V2Fe3Pt3 in C222 by optB88-vdW (remark: doubtful: it includes the strain energy of another functional's geometry) -> mixing energy relative to VPt₃ and VFe₃ in the I4/mmm structure -98.86 meV/atom
V₂Fe₅Pt intermetallic in C222 by SCAN+rVV10 (remark: doubtful: it includes the strain energy of another functional's geometry) -> mixing energy relative to VPt₃ and VFe₃ in the I4/mmm structure -48.21 meV/atom